Simulation summary

Compound & Case & Method & Remark & Electron-impact TICS at 10 eV [Å²] & Electron-impact TICS at 12 eV [Å²] & Electron-impact TICS at 15 eV [Å²] & Electron-impact TICS at 20 eV [Å²] & Electron-impact TICS at 30 eV [Å²] & Electron-impact TICS at 50 eV [Å²] \\
\hline
gaseous GeCpMe3 & name: (cyclopentadienyl)trimethylgermane & binary-encounter-Bethe (BEB) theory on Hartree-Fock orbitals with an ωB97M-V threshold & not checked against measurements & 0.526 & 1.46 & 3.47 & 8.58 & 16.0 & 22.0 \\